Relaxed structures from a DFT study of these cases:
- an O vacancy with added 2 H near the interface of Al2O3 on As-terminated GaAs(001)
- an O vacancy near the interface of Al2O3 on As-terminated GaAs(001)

They can include metastable forms and reference structures, such as a clean host or a free molecule. Learned potentials proposed many of the starting structures, and made any amorphous part.

A periodic cell (Al56As56Ga48H6O77, charge +2), relaxed in HSE06:
243
Lattice="11.3358 0 0 0 11.3358 0 -0.0883 -0.3394 31.3893" pbc="T T T"
As 9.624 3.45 0.003
As 3.653 3.493 0.22
As 1.132 6.489 0.237
As 7.572 7.318 0.272
As 0.881 0.387 0.374
H 0.068 5.432 0.487
As 10.364 10.01 0.549
As 4.875 10.144 0.739
As 6.581 0.562 0.912
Ga 8.601 5.279 1.369
Ga 11.177 2.522 1.596
Ga 5.409 2.669 1.732
Ga 2.736 5.249 1.663
Ga 0.067 8.049 1.789
Ga 5.926 8.16 1.862
Ga 2.776 11.009 1.883
Ga 8.605 10.922 2.074
As 7.104 3.963 2.981
As 4.264 6.718 3.027
As 1.345 3.835 3.129
As 9.868 6.662 3.099
As 1.465 9.465 3.237
As 4.154 1.158 3.267
As 9.967 1.155 3.277
As 7.167 9.522 3.439
Ga 5.68 5.311 4.485
Ga 11.302 5.28 4.546
Ga 8.438 2.561 4.566
Ga 2.899 8.054 4.607
Ga 0.03 10.959 4.62
Ga 2.739 2.531 4.673
Ga 8.579 8.027 4.706
Ga 5.632 11.026 4.653
As 7.081 1.104 6.023
As 4.258 3.936 5.993
As 9.887 3.91 6.026
As 1.424 6.667 5.997
As 7.06 6.664 6.039
As 4.245 9.544 6.033
As 9.966 9.534 6.049
As 1.404 1.039 6.074
Ga 5.652 2.508 7.431
Ga 11.298 2.463 7.446
Ga 0.047 8.111 7.437
Ga 5.678 8.137 7.441
Ga 8.509 10.976 7.425
Ga 2.843 5.303 7.454
Ga 8.488 5.29 7.476
Ga 2.836 10.96 7.475
As 9.908 1.043 8.886
As 4.266 1.067 8.866
As 1.413 3.869 8.863
As 7.072 3.878 8.892
As 4.256 6.734 8.878
As 9.929 6.725 8.862
As 1.426 9.523 8.884
As 7.098 9.554 8.861
Ga 2.838 2.466 10.292
Ga 8.489 2.461 10.302
Ga -0.005 5.292 10.272
Ga 5.68 5.326 10.291
Ga 2.843 8.133 10.311
Ga 8.514 8.133 10.287
Ga -0.011 10.927 10.282
Ga 5.696 10.992 10.277
As 1.42 1.006 11.681
As 7.118 1.033 11.749
As 4.27 3.915 11.709
As 9.877 3.925 11.713
As 1.423 6.682 11.718
As 7.113 6.716 11.746
As 9.898 9.535 11.749
As 4.265 9.584 11.698
Ga 11.276 2.418 13.005
Ga 5.723 2.522 13.098
Ga -0.03 8.061 13.107
Ga 5.698 8.189 13.086
Ga 2.862 10.983 13.142
Ga 2.851 5.298 13.158
Ga 8.487 5.301 13.237
Ga 8.515 10.956 13.219
As 1.428 3.723 14.424
As 4.295 1.154 14.503
As 1.402 9.478 14.485
As 9.976 1.078 14.563
As 4.329 6.774 14.557
As 7.042 9.524 14.634
As 7.084 3.846 14.682
As 9.944 6.711 14.691
Ga -0.009 5.007 15.86
Ga 2.898 8.22 15.932
Ga 0.137 10.971 15.917
Ga 5.685 11.115 15.946
Ga 2.85 2.463 16.002
Ga 5.581 5.256 16.037
Ga 8.56 2.413 16.104
Ga 8.566 8.247 16.116
As 2.035 5.996 17.047
As 9.559 10.19 17.143
As 3.69 10.23 17.218
As 1.851 0.629 17.422
As 10.271 3.505 17.545
As 3.799 4.286 17.47
As 7.102 6.66 17.533
As 7.045 1.027 17.594
H 5.961 2.125 17.772
Al 9.135 5.493 18.073
H 1.355 5.975 18.435
H 2.225 7.36 19.083
Al 9.927 9.869 19.414
Al 4.132 10.236 19.597
O 9.594 6.114 19.675
O 10.878 8.349 19.924
Al 7.075 6.344 19.987
O 5.215 0.311 20.13
O 2.226 7.514 20.06
O 8.297 10.147 20.117
Al 7.181 0.19 20.244
O 2.426 10.442 20.176
Al 1.363 0.663 20.393
O 2.636 2.046 20.351
O 5.241 6.296 20.376
Al 1.082 9.23 20.377
O 11.268 10.716 20.422
Al 4.306 7.833 20.539
O 8.108 1.729 20.576
O 0.141 2.038 20.609
O 5.347 3.277 20.582
O 7.727 4.749 20.618
Al 4.343 1.792 20.656
O 0.267 4.703 20.67
O 2.769 4.71 20.774
Al 1.509 5.932 20.818
O 7.818 7.666 20.878
Al 7.113 3.172 20.999
Al 1.428 3.313 20.986
Al 4.5 4.796 21.007
Al 9.767 4.83 20.95
Al 9.644 7.491 20.986
Al 9.867 1.712 21.284
Al 7.833 9.257 21.795
O 9.505 3.329 22.023
O 9.593 8.989 22.122
O 1.034 9.09 22.125
O 7.167 10.951 22.114
O 9.812 6.124 22.192
O 1.614 0.68 22.303
O 3.818 7.712 22.296
O 4.34 1.595 22.426
Al 10.895 10.226 22.396
O 10.034 0.469 22.496
O 1.404 6.449 22.5
H 4.376 6.179 22.679
O 6.859 2.884 22.753
O 4.672 5.242 22.786
O 1.429 3.51 22.915
Al 3.213 0.337 23.018
Al 2.131 8.029 22.967
O 3.881 10.152 23.013
O 6.649 8.583 23.145
Al 4.915 8.851 23.249
Al 8.488 3.069 23.476
Al 1.281 1.867 23.631
Al 5.467 2.197 23.633
Al 1.299 5.149 23.739
Al 7.578 0.153 23.751
Al 9.53 5.966 23.917
O 11.232 10.419 24.171
O 8.59 1.551 24.275
O 8.476 4.547 24.363
O 8.704 7.413 24.433
O 6.04 0.733 24.455
O 2.68 1.121 24.506
Al 10.039 0.444 24.628
O 2.741 5.632 24.649
O 2.038 8.497 24.639
O 8.699 10.403 24.588
O 11.246 1.862 24.669
Al 4.584 5.125 24.67
O 11.086 5.427 24.662
O 4.884 3.353 24.784
Al 6.723 7.681 24.803
O 4.888 8.218 24.887
O 6.272 5.949 25.038
Al 9.094 8.87 25.371
Al 0.755 9.534 25.374
Al 3.442 8.979 25.796
Al 7.498 4.919 25.852
O 4.227 10.546 26.002
Al 5.623 0.234 26.121
Al 2.835 0.527 26.2
O 7.535 8.524 26.255
O 10.717 8.751 26.262
O 1.892 10.331 26.379
O 10.288 0.506 26.522
Al -0.035 1.992 26.483
O 4.158 4.999 26.477
Al 10.802 5.139 26.519
Al 2.725 5.998 26.463
O 8.978 5.652 26.604
Al 4.728 3.339 26.667
O 4.486 1.496 26.788
O 1.718 1.88 26.807
O 6.537 3.788 26.887
O 7.029 -0.019 26.999
O 10.577 3.486 26.98
O 1.118 5.595 26.973
O 3.166 7.667 26.956
Al 7.687 8.418 27.991
Al 11.111 8.68 28.102
Al 10.321 0.289 28.3
O 3.755 3.132 28.374
Al 8.816 5.677 28.398
O 7.395 6.748 28.459
Al 1.76 2.367 28.556
O 10.537 5.523 28.646
O 9.394 8.599 28.59
Al 6.956 0.118 28.715
O 11.213 1.765 28.65
Al 6.79 3.571 28.695
O 1.04 7.619 28.669
O 0.197 10.329 28.655
Al 4.45 1.396 28.758
O 8.442 4.046 28.847
Al 2.959 7.711 28.755
Al 1.036 5.739 28.919
O 5.139 -0.244 28.989
O 2.668 0.874 29.03
O 6.232 1.928 28.967
O 2.913 5.881 28.988
Al 10.548 3.538 29.052
O 1.064 3.887 29.129
O 8.813 -0.013 29.158
O 5.651 4.862 29.342
O 4.825 7.783 29.289
O 7.102 9.522 29.252
O 2.942 9.426 29.367
Al 3.904 4.477 29.591
Al 1.752 10.739 29.555
Al 6.099 6.567 29.729
Al 4.753 9.54 29.745
Al 8.798 9.683 29.987
H 6.87 0.4 30.841

A periodic cell (Al56As56Ga48H6O77, charge +1, net moment 1 μB), relaxed in HSE06:
243
Lattice="11.3358 0 0 0 11.3358 0 -0.0883 -0.3394 31.3893" pbc="T T T"
As 9.626 3.442 0.011
As 3.646 3.495 0.226
As 1.139 6.49 0.242
As 7.572 7.314 0.271
As 0.881 0.385 0.373
H 0.076 5.432 0.491
As 10.363 10.011 0.548
As 4.876 10.144 0.738
As 6.581 0.564 0.905
Ga 8.606 5.278 1.366
Ga 11.182 2.524 1.598
Ga 5.408 2.671 1.725
Ga 2.74 5.252 1.666
Ga 0.067 8.054 1.783
Ga 5.929 8.162 1.858
Ga 2.776 11.012 1.879
Ga 8.605 10.926 2.068
As 7.102 3.968 2.971
As 4.265 6.726 3.022
As 1.345 3.842 3.128
As 9.868 6.668 3.092
As 1.464 9.469 3.23
As 4.154 1.163 3.259
As 9.966 1.159 3.271
As 7.168 9.528 3.433
Ga 5.681 5.319 4.477
Ga 11.302 5.289 4.54
Ga 8.438 2.569 4.556
Ga 2.9 8.063 4.599
Ga 0.03 10.965 4.613
Ga 5.632 11.035 4.644
Ga 2.741 2.539 4.667
Ga 8.581 8.035 4.698
As 7.079 1.117 6.009
As 4.256 3.948 5.98
As 9.884 3.921 6.011
As 1.424 6.679 5.983
As 7.058 6.675 6.026
As 9.964 9.545 6.038
As 4.241 9.556 6.018
As 1.401 1.05 6.06
Ga 5.651 2.523 7.418
Ga 11.296 2.477 7.432
Ga 2.842 5.318 7.444
Ga 0.05 8.125 7.425
Ga 5.674 8.151 7.426
Ga 8.508 10.991 7.412
Ga 8.487 5.303 7.463
Ga 2.834 10.973 7.463
As 4.262 1.085 8.844
As 1.408 3.886 8.843
As 9.93 6.74 8.838
As 7.091 9.572 8.838
As 9.905 1.062 8.867
As 7.069 3.896 8.873
As 4.251 6.755 8.861
As 1.423 9.542 8.868
Ga 2.834 2.486 10.274
Ga 8.487 2.481 10.287
Ga -0.008 5.31 10.258
Ga 5.679 5.35 10.273
Ga 2.839 8.156 10.301
Ga 8.513 8.152 10.257
Ga -0.013 10.949 10.269
Ga 5.691 11.014 10.258
As 1.414 1.035 11.659
As 7.114 1.053 11.723
As 4.266 3.938 11.675
As 9.867 3.949 11.692
As 1.414 6.704 11.693
As 7.12 6.739 11.712
As 4.264 9.612 11.676
As 9.883 9.557 11.714
Ga 11.268 2.448 12.99
Ga 5.724 2.552 13.069
Ga 2.856 5.327 13.131
Ga 11.28 8.081 13.078
Ga 5.715 8.22 13.053
Ga 2.856 11.012 13.125
Ga 8.482 5.33 13.227
Ga 8.509 10.975 13.2
As 1.408 3.774 14.386
As 1.378 9.5 14.423
As 9.958 1.1 14.536
As 4.296 1.198 14.469
As 4.349 6.81 14.488
As 7.049 9.546 14.622
As 7.07 3.875 14.661
As 9.927 6.742 14.674
Ga 2.858 8.199 15.846
Ga -0.012 5.057 15.857
Ga 0.122 10.988 15.881
Ga 5.688 11.152 15.916
Ga 2.834 2.518 15.953
Ga 5.561 5.296 16.012
Ga 8.55 2.442 16.091
Ga 8.557 8.265 16.139
As 1.995 6.092 16.972
As 3.656 10.249 17.067
As 9.565 10.213 17.153
As 1.851 0.665 17.338
As 3.738 4.365 17.413
As 10.285 3.513 17.499
As 7.096 6.647 17.545
As 7.021 1.05 17.612
H 5.927 2.136 17.801
Al 9.103 5.449 18.114
H 1.536 6.367 18.383
Al 9.949 9.878 19.435
Al 3.882 9.998 19.419
O 9.575 6.064 19.702
O 10.8 8.32 19.921
Al 7.002 6.299 20.025
O 2.241 10.321 20.031
O 8.32 10.151 20.122
O 4.746 0.027 20.324
Al 7.435 0.34 20.303
O 2.652 2.003 20.336
O 2.142 7.474 20.282
Al 1.368 0.584 20.423
O 5.169 6.302 20.403
Al 1.061 9.027 20.394
O 8.445 1.798 20.547
Al 4.001 7.72 20.485
O 11.205 10.697 20.506
O 0.229 2.011 20.642
O 5.273 3.345 20.562
O 7.695 4.666 20.601
Al 4.364 1.809 20.655
O 0.269 4.67 20.671
O 2.75 4.697 20.822
Al 7.063 3.028 20.877
Al 1.483 5.929 20.857
O 7.778 7.648 20.868
Al 1.479 3.298 20.974
Al 9.778 4.797 20.984
Al 9.592 7.464 20.985
Al 4.469 4.816 21.071
H 4.834 10.966 21.229
Al 10.016 1.75 21.388
Al 7.826 9.258 21.778
O 9.647 3.361 22.142
O 9.562 8.968 22.147
O 7.239 10.988 22.119
O 9.786 6.117 22.202
O 0.988 9.05 22.165
O 1.686 0.597 22.31
O 4.338 1.671 22.443
O 3.785 7.727 22.351
Al 10.889 10.194 22.393
O 10.116 0.489 22.598
O 1.34 6.36 22.585
O 6.899 2.854 22.694
H 4.378 6.222 22.726
O 4.666 5.28 22.84
O 4.207 10.294 22.775
O 1.461 3.447 22.936
Al 3.293 0.341 23.024
Al 2.071 7.936 22.952
O 6.669 8.576 23.141
Al 4.929 8.829 23.214
Al 8.495 3.079 23.46
Al 1.307 1.799 23.617
Al 5.513 2.228 23.611
Al 7.598 0.176 23.772
Al 1.291 5.06 23.78
Al 9.527 5.939 23.921
O 11.227 10.377 24.195
O 8.606 1.573 24.297
O 8.443 4.546 24.376
O 6.051 0.757 24.453
O 2.701 1.058 24.518
O 8.721 7.395 24.456
Al 10.062 0.442 24.604
O 2.093 8.535 24.604
O 8.704 10.413 24.608
O -0.041 1.836 24.688
Al 4.585 5.127 24.697
O 11.066 5.36 24.689
O 2.723 5.58 24.698
O 4.927 3.36 24.793
Al 6.745 7.687 24.796
O 4.904 8.238 24.874
O 6.267 5.967 25.081
Al 9.121 8.872 25.359
Al 0.782 9.516 25.377
Al 3.466 8.948 25.797
Al 7.492 4.916 25.865
O 4.23 10.533 25.971
Al 5.626 0.228 26.1
Al 2.838 0.497 26.214
O 7.556 8.526 26.255
O 10.742 8.725 26.268
O 1.9 10.302 26.418
O 10.301 0.501 26.537
Al -0.016 1.972 26.481
O 4.166 4.978 26.509
Al 10.793 5.103 26.521
Al 2.719 5.958 26.496
O 8.983 5.619 26.632
Al 4.745 3.319 26.667
O 4.49 1.477 26.793
O 1.731 1.855 26.828
O 6.543 3.775 26.907
O 7.022 -0.026 26.993
O 10.593 3.455 27.019
O 1.1 5.578 26.997
O 3.167 7.641 26.955
Al 7.705 8.401 27.984
Al 11.122 8.668 28.096
Al 10.332 0.283 28.306
O 3.766 3.109 28.385
Al 8.819 5.652 28.421
O 7.403 6.735 28.466
Al 1.765 2.344 28.575
O 9.408 8.583 28.595
Al 6.96 0.099 28.705
O 11.235 1.742 28.696
Al 6.787 3.555 28.707
O 10.536 5.493 28.695
O 1.044 7.605 28.677
O 0.198 10.313 28.67
Al 4.458 1.375 28.753
Al 2.955 7.697 28.754
O 8.432 4.029 28.879
Al 1.031 5.724 28.93
O 5.144 -0.267 28.985
O 2.682 0.855 29.049
O 6.234 1.908 28.977
O 2.913 5.866 28.979
Al 10.568 3.519 29.068
O 1.083 3.871 29.149
O 8.817 -0.022 29.155
O 7.115 9.508 29.244
O 4.824 7.77 29.291
O 5.649 4.852 29.356
O 2.941 9.409 29.373
Al 3.902 4.463 29.588
Al 1.753 10.724 29.557
Al 6.101 6.557 29.727
Al 4.75 9.526 29.746
Al 8.809 9.673 29.978
H 6.868 0.394 30.835

A periodic cell (Al56As56Ga48H6O77), relaxed in HSE06:
243
Lattice="11.3358 0 0 0 11.3358 0 -0.0883 -0.3394 31.3893" pbc="T T T"
As 9.618 3.482 0.02
As 3.626 3.54 0.24
As 1.098 6.528 0.23
As 7.546 7.339 0.295
As 0.865 0.408 0.359
H 0.032 5.473 0.479
As 10.322 10.053 0.538
As 4.847 10.163 0.734
As 6.545 0.589 0.909
Ga 8.57 5.299 1.371
Ga 11.16 2.533 1.597
Ga 5.371 2.692 1.732
Ga 2.696 5.288 1.661
Ga 0.023 8.083 1.772
Ga 5.89 8.183 1.862
Ga 2.742 11.031 1.872
Ga 8.563 10.952 2.065
As 7.066 3.986 2.981
As 4.223 6.75 3.03
As 1.309 3.865 3.129
As 9.832 6.692 3.098
As 1.424 9.492 3.228
As 4.114 1.18 3.264
As 9.93 1.177 3.274
As 7.131 9.549 3.437
Ga 5.639 5.337 4.478
Ga 11.261 5.307 4.541
Ga 8.4 2.585 4.559
Ga 2.855 8.083 4.601
Ga -0.011 10.982 4.613
Ga 5.591 11.052 4.646
Ga 2.7 2.557 4.666
Ga 8.54 8.053 4.701
As 7.039 1.131 6.014
As 9.843 3.937 6.017
As 4.215 3.963 5.984
As 1.383 6.695 5.988
As 7.016 6.691 6.03
As 4.199 9.574 6.023
As 9.925 9.559 6.043
As 1.359 1.066 6.063
Ga 5.608 2.535 7.421
Ga 11.253 2.489 7.436
Ga 2.798 5.33 7.447
Ga 0.005 8.136 7.431
Ga 5.629 8.165 7.43
Ga 8.464 11.002 7.415
Ga 8.44 5.314 7.467
Ga 2.79 10.987 7.466
As 4.218 1.097 8.848
As 1.364 3.897 8.847
As 9.886 6.747 8.843
As 7.049 9.581 8.843
As 9.86 1.071 8.871
As 7.021 3.907 8.88
As 4.205 6.767 8.863
As 1.38 9.553 8.874
Ga 2.788 2.495 10.279
Ga 8.441 2.489 10.29
Ga 11.281 5.314 10.267
Ga 5.626 5.359 10.281
Ga 2.792 8.161 10.308
Ga 8.466 8.153 10.264
Ga 5.646 11.023 10.262
Ga 11.274 10.955 10.276
As 1.365 1.044 11.662
As 7.065 1.065 11.726
As 4.206 3.953 11.686
As 9.82 3.951 11.698
As 1.369 6.706 11.701
As 7.074 6.737 11.717
As 4.222 9.615 11.675
As 9.843 9.552 11.718
Ga 11.225 2.455 13.004
Ga 5.678 2.576 13.069
Ga 11.228 8.066 13.097
Ga 5.669 8.219 13.057
Ga 2.808 11.014 13.118
Ga 2.788 5.324 13.164
Ga 8.435 5.328 13.242
Ga 8.459 10.97 13.191
As 4.237 1.216 14.443
As 1.316 3.792 14.435
As 1.342 9.495 14.421
As 9.915 1.083 14.523
As 4.303 6.808 14.496
As 7.015 9.536 14.61
As 7.022 3.876 14.676
As 9.88 6.724 14.692
Ga 2.793 8.168 15.858
Ga 0.072 10.971 15.877
Ga 5.631 11.149 15.855
Ga 2.782 2.526 15.951
Ga 11.206 5.036 15.959
Ga 5.52 5.316 16.043
Ga 8.495 2.394 16.081
Ga 8.521 8.242 16.145
As 1.923 6.078 17.001
As 3.602 10.264 17.014
As 9.553 10.169 17.169
As 1.805 0.654 17.329
As 3.685 4.361 17.417
As 6.987 0.995 17.541
As 10.147 3.46 17.548
As 7.092 6.676 17.523
H 5.904 2.091 17.724
H 1.533 6.405 18.421
Al 8.737 5.125 18.506
Al 4.033 10.307 19.339
H 4.412 8.661 19.376
Al 9.981 9.77 19.438
O 9.667 5.941 19.792
O 10.886 8.247 19.944
O 7.53 4.669 20.03
Al 6.868 6.407 19.955
O 5.199 0.189 20.052
O 8.309 10.046 20.087
O 2.458 10.329 20.149
Al 7.218 0.099 20.245
O 2.677 1.928 20.276
O 2.317 7.507 20.296
O 5.368 3.163 20.436
Al 1.173 9.012 20.413
O -0.015 10.616 20.427
Al 1.398 0.551 20.45
O 8.179 1.657 20.466
O 5.175 6.234 20.528
Al 4.38 1.704 20.601
O 0.223 1.985 20.611
O 0.504 4.671 20.608
Al 4.136 7.71 20.744
Al 7.141 3.119 20.756
O 2.892 4.618 20.841
Al 1.72 5.933 20.876
O 7.825 7.551 20.889
Al 1.577 3.247 20.954
Al 10.159 4.799 21.036
Al 9.644 7.39 20.999
Al 9.92 1.664 21.207
Al 4.595 4.659 21.176
H 5.378 8.815 21.296
Al 7.822 9.183 21.798
O 9.563 3.329 21.898
O 9.588 8.929 22.103
O 7.192 10.926 22.069
O 1.025 9.038 22.18
O 1.72 0.598 22.306
O 9.914 6.059 22.253
O 10.094 0.442 22.444
O 4.37 1.602 22.365
Al 10.902 10.154 22.37
O 6.964 2.901 22.541
O 3.743 7.606 22.483
O 1.364 6.362 22.569
O 1.458 3.441 22.893
O 4.853 4.466 22.878
Al 2.097 7.948 23.038
Al 3.349 0.323 23.066
Al 5.017 8.773 23.075
O 3.986 10.129 23.125
O 6.796 8.564 23.219
Al 5.419 2.557 23.439
Al 8.515 3.076 23.35
Al 1.322 1.797 23.584
Al 7.503 0.202 23.713
Al 1.349 5.053 23.752
Al 9.602 5.927 23.973
O 8.605 1.569 24.169
O 11.181 10.374 24.164
O 8.519 4.502 24.325
O 5.993 0.878 24.35
Al 10.016 0.441 24.544
O 2.716 1.147 24.505
O 8.821 7.392 24.46
O -0.069 1.831 24.606
Al 4.642 5.032 24.605
O 2.803 5.559 24.627
O 8.661 10.447 24.562
O 11.145 5.336 24.706
O 2.06 8.542 24.7
Al 6.774 7.66 24.8
O 4.999 8.201 24.827
O 4.996 3.288 24.956
O 6.326 5.914 24.995
Al 9.132 8.909 25.316
Al 0.778 9.599 25.398
Al 3.609 8.907 25.671
Al 7.523 4.867 25.812
Al 5.557 0.301 25.981
O 4.162 10.552 25.988
Al 2.803 0.571 26.206
O 7.596 8.515 26.243
O 10.732 8.785 26.271
Al -0.02 2.006 26.391
Al 2.789 5.995 26.409
O 1.711 10.549 26.449
O 10.264 0.566 26.502
O 4.219 5.022 26.493
Al 10.857 5.123 26.546
O 8.999 5.603 26.573
Al 4.771 3.357 26.725
O 4.447 1.49 26.824
O 1.708 1.973 26.806
O 6.935 0.003 26.912
O 6.596 3.816 26.949
O 3.229 7.674 26.916
O 10.607 3.468 27.005
O 1.191 5.586 26.975
Al 7.726 8.416 27.968
Al 11.125 8.7 28.078
Al 10.327 0.328 28.264
Al 8.837 5.669 28.35
O 3.809 3.157 28.409
O 7.433 6.751 28.467
Al 6.936 0.128 28.622
Al 1.712 2.377 28.561
O 10.567 5.552 28.585
O 1.067 7.638 28.632
O 9.418 8.605 28.6
Al 4.451 1.4 28.728
O 11.219 1.768 28.734
Al 6.834 3.576 28.725
Al 2.981 7.73 28.708
O 0.16 10.343 28.691
O 8.497 4.05 28.878
Al 1.071 5.756 28.891
O 5.144 -0.227 29.014
O 2.658 0.906 29.036
O 6.254 1.93 28.959
Al 10.548 3.537 29.048
O 2.939 5.913 29.037
O 8.795 0.027 29.088
O 1.063 3.912 29.151
O 7.124 9.54 29.206
O 4.849 7.809 29.274
O 2.941 9.442 29.349
O 5.691 4.874 29.386
Al 1.744 10.759 29.512
Al 3.935 4.503 29.605
Al 6.121 6.591 29.72
Al 4.744 9.558 29.733
Al 8.814 9.74 29.927
H 6.835 0.415 30.845

A periodic cell (Al56As56Ga48H6O77), relaxed in HSE06:
243
Lattice="11.3358 0 0 0 11.3358 0 -0.0883 -0.3394 31.3893" pbc="T T T"
As 9.631 3.475 0.024
As 3.643 3.533 0.241
As 1.133 6.528 0.242
As 7.559 7.332 0.28
As 0.877 0.4 0.365
H 0.07 5.472 0.5
As 10.344 10.035 0.542
As 4.869 10.157 0.74
As 6.57 0.585 0.909
Ga 8.6 5.303 1.37
Ga 11.187 2.538 1.597
Ga 5.401 2.695 1.728
Ga 2.731 5.287 1.669
Ga 0.059 8.083 1.784
Ga 5.924 8.184 1.865
Ga 2.77 11.032 1.875
Ga 8.597 10.953 2.066
As 7.101 3.988 2.981
As 4.263 6.75 3.035
As 1.345 3.865 3.134
As 9.866 6.694 3.101
As 1.462 9.494 3.236
As 4.15 1.183 3.263
As 9.967 1.179 3.275
As 7.168 9.551 3.439
Ga 5.684 5.342 4.484
Ga 11.303 5.313 4.543
Ga 8.443 2.592 4.56
Ga 2.901 8.09 4.606
Ga 0.033 10.99 4.619
Ga 5.634 11.059 4.647
Ga 2.744 2.564 4.67
Ga 8.583 8.061 4.705
As 7.086 1.138 6.014
As 9.891 3.944 6.02
As 4.263 3.969 5.988
As 1.43 6.7 5.99
As 7.064 6.697 6.035
As 4.25 9.581 6.028
As 9.972 9.567 6.046
As 1.408 1.073 6.069
Ga 5.663 2.546 7.425
Ga 11.307 2.502 7.442
Ga 2.852 5.342 7.45
Ga 0.06 8.148 7.432
Ga 5.686 8.176 7.437
Ga 8.518 11.016 7.418
Ga 8.497 5.327 7.472
Ga 2.846 10.999 7.472
As 9.946 6.761 8.848
As 7.111 9.594 8.849
As 4.279 1.109 8.854
As 9.917 1.083 8.875
As 1.423 3.91 8.852
As 7.082 3.917 8.882
As 4.263 6.778 8.868
As 1.437 9.563 8.876
Ga 2.855 2.513 10.284
Ga 8.503 2.504 10.297
Ga 0.012 5.335 10.271
Ga 5.696 5.375 10.282
Ga 2.855 8.178 10.313
Ga 8.539 8.178 10.273
Ga 0.003 10.973 10.277
Ga 5.712 11.038 10.27
As 1.436 1.057 11.661
As 7.137 1.075 11.738
As 4.283 3.967 11.688
As 9.89 3.968 11.699
As 1.437 6.727 11.711
As 7.141 6.763 11.714
As 4.285 9.633 11.68
As 9.919 9.577 11.733
Ga 11.297 2.469 12.999
Ga 5.741 2.579 13.079
Ga -0.012 8.111 13.116
Ga 5.738 8.241 13.061
Ga 2.877 11.034 13.129
Ga 2.88 5.355 13.16
Ga 8.507 5.356 13.229
Ga 8.543 10.997 13.215
As 1.431 3.789 14.405
As 10.012 1.109 14.545
As 4.304 1.22 14.464
As 4.376 6.845 14.509
As 1.444 9.519 14.464
As 7.067 9.573 14.618
As 7.103 3.901 14.652
As 9.951 6.762 14.684
Ga 5.706 -0.144 15.906
Ga 0.022 5.085 15.879
Ga 2.938 8.254 15.927
Ga 0.177 10.997 15.916
Ga 2.861 2.532 15.979
Ga 5.594 5.317 16.013
Ga 8.578 2.45 16.068
Ga 8.57 8.291 16.138
As 2.036 6.121 16.98
As 9.597 10.226 17.151
As 3.758 10.295 17.183
As 1.91 0.662 17.392
As 3.774 4.383 17.413
As 7.07 1.086 17.541
As 10.281 3.539 17.498
As 7.098 6.685 17.547
H 5.994 2.193 17.691
Al 9.107 5.484 18.104
H 1.581 6.377 18.393
H 4.075 8.378 19.072
Al 9.961 9.855 19.434
Al 4.185 10.175 19.595
O 9.63 6.077 19.673
O 10.836 8.324 19.922
Al 6.963 6.324 20.034
O 5.254 0.313 20.085
O 8.303 10.149 20.098
O 2.49 10.323 20.193
Al 7.184 0.179 20.293
O 2.642 1.981 20.333
O 2.13 7.467 20.275
Al 1.399 0.574 20.438
O 5.179 6.25 20.443
Al 1.138 9.048 20.4
O -0.01 10.654 20.421
O 8.122 1.721 20.548
O 5.344 3.253 20.516
Al 3.985 7.622 20.508
Al 4.358 1.778 20.632
O 0.169 1.979 20.607
O 7.717 4.736 20.583
O 0.276 4.662 20.661
O 2.762 4.669 20.804
O 7.804 7.643 20.839
H 5.064 9.225 20.843
Al 9.794 4.805 20.945
Al 1.507 5.917 20.868
Al 7.087 3.161 20.957
Al 1.451 3.281 20.964
Al 9.621 7.46 20.968
Al 4.491 4.751 21.193
Al 9.884 1.69 21.267
Al 7.813 9.228 21.777
O 9.531 3.306 22.009
O 9.566 8.965 22.111
O 7.175 10.939 22.113
O 9.79 6.095 22.184
O 0.992 9.058 22.17
O 1.657 0.607 22.315
O 3.737 7.718 22.294
O 4.342 1.581 22.403
Al 10.892 10.182 22.377
O 10.053 0.445 22.479
O 1.314 6.379 22.575
O 6.892 2.824 22.709
O 1.414 3.446 22.906
O 4.768 4.782 22.863
Al 3.268 0.313 23.048
Al 2.086 7.951 22.966
O 6.683 8.538 23.117
Al 4.927 8.773 23.119
O 3.967 10.157 23.173
Al 8.491 3.042 23.444
Al 1.287 1.81 23.607
Al 5.435 2.294 23.587
Al 1.297 5.064 23.746
Al 7.528 0.16 23.758
Al 9.537 5.923 23.906
O 11.184 10.38 24.172
O 8.589 1.533 24.264
O 5.997 0.771 24.434
O 8.484 4.504 24.36
O 8.736 7.379 24.428
O 2.683 1.12 24.516
Al 10.017 0.418 24.596
O 11.247 1.824 24.648
Al 4.592 5.049 24.58
O 2.727 5.566 24.647
O 2.054 8.509 24.648
O 8.663 10.4 24.588
O 11.075 5.351 24.674
Al 6.737 7.638 24.756
O 4.938 8.169 24.816
O 4.91 3.275 24.901
O 6.294 5.918 25.036
Al 9.101 8.859 25.333
Al 0.765 9.545 25.369
Al 3.547 8.887 25.688
Al 7.495 4.888 25.838
O 4.158 10.502 26.043
Al 5.556 0.221 26.071
Al 2.786 0.524 26.208
O 7.549 8.492 26.233
O 10.716 8.739 26.252
Al -0.039 1.985 26.436
Al 2.735 5.97 26.415
O 1.73 10.457 26.429
O 10.255 0.533 26.532
O 4.171 4.995 26.479
Al 10.806 5.111 26.501
O 8.983 5.613 26.607
Al 4.731 3.335 26.69
O 4.446 1.462 26.824
O 1.697 1.919 26.819
O 6.554 3.787 26.926
O 3.181 7.65 26.92
O 6.955 -0.05 26.969
O 10.588 3.466 27.008
O 1.123 5.584 26.974
Al 7.694 8.406 27.961
Al 11.11 8.687 28.068
Al 10.311 0.307 28.295
O 3.771 3.13 28.399
Al 8.819 5.657 28.387
O 7.411 6.742 28.471
Al 1.724 2.361 28.565
O 1.038 7.622 28.641
O 9.397 8.595 28.582
Al 6.933 0.106 28.678
Al 4.439 1.382 28.737
O 11.206 1.76 28.721
Al 6.797 3.561 28.707
O 10.538 5.515 28.666
Al 2.954 7.711 28.713
O 0.157 10.325 28.69
O 8.451 4.034 28.881
Al 1.038 5.739 28.888
O 5.131 -0.246 29.026
O 2.652 0.881 29.048
O 6.232 1.915 28.969
O 2.909 5.891 29.013
O 8.79 -0.003 29.135
Al 10.548 3.539 29.054
O 1.066 3.893 29.149
O 7.106 9.511 29.228
O 4.825 7.785 29.28
O 5.659 4.862 29.369
O 2.927 9.419 29.361
Al 1.735 10.737 29.527
Al 3.905 4.487 29.587
Al 6.101 6.572 29.719
Al 4.732 9.534 29.741
Al 8.8 9.692 29.948
H 6.862 0.415 30.844
